First-principles data

formula & symmetry & system & functional & calculated electronic band gap [eV] \\
\hline
ordered W0.8Mo0.2 & Fmmm & ε_[010] = +2.4%, uniaxial & r2SCAN & 0.00 \\